Calculated properties

YAg3Br6 (space group Fm-3m), in the Na3YBr6 lattice; DFT (r2SCAN); CBM effective mass 0.38 m0